DFT results

r²SCAN predicts that NpRu<sub>2</sub>Si<sub>2</sub> in I4/mmm has a net magnetic moment of 0.00 μB per atom. r2SCAN+U gives CdMn<sub>2</sub>O<sub>3</sub> in Imm2 a largest atomic moment of 4.01 μB, a magnetisation of 0.00 T and a lead of parallel spins over the best other order of -91.4 meV per magnetic atom. In experiments on Na2MoO4 (Fd-3m), the optical gap is 4.57 eV (absorption edge from [F(R)hv]^2 plot, UV-Vis diffuse reflectance). evGW0 from PBE gives spinel sodium molybdate a least direct gap by evGW0 of 7.73 eV. r2SCAN+rVV10 predicts that Cs<sub>3</sub>Au(N<sub>3</sub>)<sub>2</sub> in P4/nbm has a volume of 24.3 Å³ per atom. r2SCAN+U predicts that NaGdTiGeO<sub>6</sub> in Pc has a calculated least direct gap of 3.57 eV. r²SCAN predicts that RbMg(CO<sub>3</sub>)F in P-62m has an electronic permittivity by r2SCAN of 2.34. GGA-PBE gives AuPS4 in P42/mcm a calculated band gap of 1.50 eV. HSE06 predicts that LuO(OH) (lutetium oxyhydroxide) in P2<sub>1</sub>/m has a calculated least direct gap of 5.58 eV and a density of 8.25 g/cm³. r²SCAN gives LuMn<sub>5</sub>Bi<sub>6</sub> in C2/m a net magnetic moment of 1.66 μB per atom. r2SCAN+rVV10 gives NaCaBi in P-62m a density of 5.02 g/cm³, an energy above competing phases of -30 meV/atom and a cohesive energy of 2.80 eV/atom. r²SCAN predicts that Ba<sub>2</sub>AgTeO<sub>6</sub> in I4/mmm has a formation energy of -1.87 eV per atom. GGA-PBE predicts that NaIn<sub>2</sub>CrF<sub>6</sub> in Fm-3m has a bulk modulus of 41 GPa.